intermetallic Ta5Ag (C2/m) / r2SCAN / density ρ: 15.61 g/cc / E_hull (compound itself excluded from the hull): 34 meV per atom / cohesive energy: 7.08 eV/atom / DOS at EF: 1.04 per eV per atom
La3SbO7 (Cmcm) / r2SCAN / density ρ: 6.53 g/cc / E_hull (compound itself excluded from the hull): -77 meV per atom / cohesive energy: 6.27 eV/atom
ordered Mg0.9375Zn0.0625S (Cmm2) / r2SCAN / density ρ: 2.18 g/cc / E_hull (compound itself excluded from the hull): 32 meV per atom / cohesive energy: 3.93 eV/atom
rhodium iridium oxide RhIr2O6 (P4_2/mnm) / r2SCAN / density ρ: 10.21 g/cc / cohesive energy: 5.06 eV/atom / DOS at EF: 0.40 per eV per atom
Mo1 O8 P1 Si7 Sr23 (Pm) / r2SCAN+rVV10 / density ρ: 4.13 g/cc / E_hull (compound itself excluded from the hull): 107 meV per atom / cohesive energy: 4.23 eV/atom
Ac6MoO12 (R-3) / r2SCAN / density ρ: 8.20 g/cc / E_hull (compound itself excluded from the hull): 31 meV per atom / cohesive energy: 6.57 eV/atom
Al2 As3 Be1 Cu1 Ge1 S2 (C222) / r2SCAN / density ρ: 4.09 g/cc / cohesive energy: 3.91 eV/atom
intermetallic Ti3Re2AgCd (Cmmm) / revTPSS / density ρ: 10.97 g/cc / DOS at EF: 0.47 per eV per atom
cesium niobium antimonide Cs3Nb9Sb7 (Pmm2) / r2SCAN+rVV10 / density ρ: 6.06 g/cc / E_hull (compound itself excluded from the hull): 280 meV per atom / cohesive energy: 4.54 eV/atom / DOS at EF: 0.56 per eV per atom
Ba6 O37 V12 (P1) / r2SCAN / density ρ: 3.96 g/cc / E_hull (compound itself excluded from the hull): 21 meV per atom
Ba1 Bi3 Na2 O13 Tc1 (P-3) / vdW-DF-cx / density ρ: 5.74 g/cc / E_hull (compound itself excluded from the hull): 19 meV per atom
B1 Be2 N4 P1 (I-4) / PBEsol / density ρ: 3.34 g/cc / E_hull (compound itself excluded from the hull): 5 meV per atom